DFT results

BEEF-vdW, on RPBE's structures run on TaNb4C5 (105) surface (Immm) finished: BEEF-vdW hydrogen adsorption energy E_ads = 0.13 eV, BEEF-vdW nitrogen adsorption energy E_ads = -0.19 eV, E_ads(H) − E_ads(N) (BEEF-vdW) = 0.32 eV
DFT-r2SCAN run on Au7PS6 (P213) finished: magnetization M = 0.0 μ_B/atom